DFT results

Q: What does r²SCAN+SOC give for In7Pd2Sc in I4/mmm (remark: doubtful: it includes the strain energy of another functional's geometry)?
A: The formation energy is -0.47 eV per atom.

Task: estimate the r2SCAN meta-GGA result for a neutral Y vacancy (site 1 of 2) in Y6As5S in C2/m (36-atom cell).
Answer: N(E) within ~0.4 eV of E_F 0.130 states/eV per atom

Q: What does HSE06 hybrid DFT give for a neutral vacancy on the Ba sublattice (7-fold site) in CuAgBa2 in P-1 (32-atom host supercell)?
A: The N(E) within ~0.4 eV of E_F is 0.616 states/eV per atom.

Task: estimate the HSE06 hybrid DFT result for the Hf3Ca2O8 (100) surface in C2/m (slab thickness = 10.5 Å).
Answer: calculated E_g^dir 4.672 eV

Q: What does EV93 give for the Ni2PdB (001) surface in Cmcm (slab thickness = 6.6 Å)?
A: The N(E) within ~0.2 eV of E_F is 0.677 states/eV per atom.

Q: What does DFT (PBEsol) give for the Sn4SbP2 (10-11) surface in R-3m (slab thickness = 10.5 Å)?
A: The N(E) within ~0.2 eV of E_F is 0.445 states/eV per atom.

Task: estimate the r²SCAN+D3(BJ) result for a 2D sheet of Hf3Te2 in I4/mmm (3-layer stack).
Answer: work function Φ 4.02 eV

Task: estimate the r²SCAN+D3(BJ) result for Sb2Ga2STe4Se in Cm.
Answer: crystal density 5.967 g/cc, mean NN distance 2.726 angstrom, unit-cell edge length a 20.91 angstrom, unit-cell edge length b 3.913 angstrom, c lattice constant 7.125 angstrom and interaxial angle β in the conventional cell 106.5 °

Task: estimate the r²SCAN+SOC result for the (100) surface of Nb2PdSi2 in P4/mbm (15.9 Å film).
Answer: work function Φ 3.81 eV

Task: estimate the TASK result for a neutral Au interstitial in ZrAu3 in Pmmn (32-atom cell).
Answer: N(E) within ~0.4 eV of E_F 0.365 states/eV per atom

Q: What does r2SCAN meta-GGA give for a neutral Cu-on-Mo antisite (next to 12 Al) in WMo3Cu2Al10 in Cmmm (32-atom cell)?
A: The avg. 1NN radial relaxation around the defect (+ outward, − inward) is -0.001 angstrom and the maximum host-atom displacement Δr_max is 0.059 angstrom.

Task: estimate the r2SCAN meta-GGA result for the Zn4Pt2Sr (100) surface in P42/mnm (slab thickness = 11.5 Å).
Answer: work function Φ 4.01 eV

Task: estimate the r2SCAN meta-GGA result for the tetragonal GaAgS2 (110) surface (slab thickness = 4.0 Å).
Answer: E_vac − E_VBM 6.49 eV

Q: What does HSE06 hybrid DFT give for the (11-20) surface of VNiGa in P63/mmc (8.2 Å film)?
A: The N(E) within ~0.2 eV of E_F is 0.409 states/eV per atom.

Task: estimate the SCAN result for a neutral As vacancy (site 1 of 5) in InAl7PAs7 in Cm (32-atom cell, from the pure elements) (remark: doubtful: it includes the strain energy of another functional's geometry).
Answer: defect formation energy 4.45 eV

Q: What does DFT (PBEsol) give for neutral antisite Ir on the Y sublattice in ZnIr3Y2 in R-3m (24-atom host supercell)?
A: The N(E) within ~0.4 eV of E_F is 0.811 states/eV per atom.

Task: estimate the r2SCAN meta-GGA result for ordered Ag2Te0.5SeS1.5 in C2/m.
Answer: optical reflectivity at a wavelength of 589 nm 42.88 %, n(589 nm) 2.891, absorption index k at 589 nm 2.260, n(193 nm) 1.287 and absorption index k at 193 nm 1.641

Q: What does DFT-LDA give for the (110) surface of LaCu2 in I41/amd (12.7 Å film)?
A: The N(E) within ~0.2 eV of E_F is 0.709 states/eV per atom.

Task: estimate the DFT (PBEsol) result for a (11-20) film of YIr2O6 (about 10 Å thick (on the ordered crystal's own axes), with C for the outermost O).
Answer: mean NN distance 1.853 angstrom, thickness excluding van der Waals radii 10.32 angstrom and shortest interatomic distance between a substituted site and the remainder of the film 1.274 angstrom

Task: estimate the r2SCAN meta-GGA result for Fe substituting for Ni (next to 1 Co, 1 Ge, 7 Ni and 4 Si) in CoNi7Si2Ge2 in Pm (1 in 14).
Answer: N(E) within ~0.4 eV of E_F 0.543 states/eV per atom

Task: estimate the DFT (PBEsol) result for NbRbCl6 in R-3.
Answer: volume 27.0 Å^3/atom

Q: What does HSE06 hybrid DFT give for a Pb-on-Bi substitution in Bi4SnSc5 in I4/m (substituted fraction x = 1/12)?
A: The N(E) within ~0.4 eV of E_F is 0.287 states/eV per atom.

Q: What does r2SCAN meta-GGA give for the (110) surface of Sc5RhGa4 in P4/mmm (4.7 Å film)?
A: The surface formation energy is 1.34 J m⁻².

Task: estimate the DFT (PBEsol) result for a Sb-on-Si substitution in Cd4SiSe6 in Cc (substituted fraction x = 1/4).
Answer: calculated E_LUMO − E_HOMO 0.000 eV

Task: estimate the HSE06 hybrid DFT result for the HgNa2K2As2 (0001) surface in R-3m (slab thickness = 9.4 Å).
Answer: E_vac − E_VBM 2.41 eV

Task: estimate the BEEF-vdW result for AlAg3Cu2Co2 in P4mm (remark: doubtful: it includes the strain energy of another functional's geometry).
Answer: enthalpy of mixing ΔH_mix from the Pmm2 end members Co2Cu5Al and Co2Ag5Al 55.62 meV per atom

Task: estimate the HSE06 hybrid DFT result for In6P2As3Sb in P1.
Answer: calculated max. energy gap near E_F 0.250 eV and calculated E_LUMO − E_HOMO 0.250 eV

Task: estimate the HSE06+D3(BJ) result for NbWS2Te2 in Cm.
Answer: N(E) within ~0.4 eV of E_F 0.422 states/eV per atom

Q: What does HSE06 hybrid DFT give for ordered Ir4CuAl2.5Ga0.5 in Amm2?
A: The formation energy is -0.80 eV per atom.

Q: What does HSEsol give for the ordered Hf0.5Zr1.5N (010) surface in Amm2 (slab thickness = 7.6 Å)?
A: The work function Φ is 3.39 eV.

Q: What does PET-MAD-S 1.6 (machine-learned potential) give for Cu2HfSi2 in I4/mmm?
A: The formation energy is -0.40 eV per atom.

Task: estimate the r2SCAN meta-GGA result for V2Sc2AsP3O16 in Cm (remark: doubtful).
Answer: orientationally averaged effective hole mass (harmonic average) 5.692 m0